DFT results

compound, case, method, remark, atoms-in-molecules (AIM) charge on Al in the ground state [e], "Bader atomic charge q(Al) in the core-hole final state, hole charge counted [e]"
bare alpha-Al₂O₃ (0001), "surface Al atom (bonded to 6 O; 0.7 Å below the adsorbate-free surface's top heavy atom) beside reacted SiCl4 (split into Cl3Si (on Al and O) and Cl (on Al)), coverage 0.73 × 10¹⁴ cm⁻²", r²SCAN on r²SCAN+rVV10 geometries, other products may be lower, 2.49, 2.93